Sc2Te3 in No. 15, at a pressure of 2 GPa
functional: HSE06
theoretical band gap: 0.36 eV